Calculated properties

Crystal  System  Method  Remark  ΔP$_{min}$, lowest principal value of the transition-state elastic dipole tensor less the orientational average of the ground-state one (P > 0 for expansion) [eV]  Intermediate principal component of the activation elastic dipole, saddle point minus orientation-averaged ground state (positive if it expands the crystal) [eV]  Largest eigenvalue of ΔP$_{ij}$ = P$_{ij}$(saddle) − ⟨P$_{ij}$(ground state)⟩ averaged over orientations (positive for lattice expansion) [eV]
α-quartz GeO$_2$  interstitial Zr diffusion, path: the lowest for long-range travel along one line, charge +4  HSE06  a rival form or path lies close; not checked against measurements  -4.0  1.1  6.2